DFT results

CoNbHfSi<sub>2</sub> (space group C2/m, #12), Ga atom occupying a Si lattice site (Ga<sub>Si</sub>) (next to 3 Co, 4 Hf, 1 Nb and 1 Si), 1-in-12 replacement
functional: DFT (PBEsol)
density of states within about 0.4 eV of the Fermi level: 0.615 states/eV per atom

GaAu<sub>2</sub>PdSc<sub>4</sub> (space group R-3m, #166), Zn atom occupying a Ga lattice site (Zn<sub>Ga</sub>), 1-in-4 replacement
functional: hybrid DFT (HSE06)
density of states within about 0.4 eV of the Fermi level: 0.490 states/eV per atom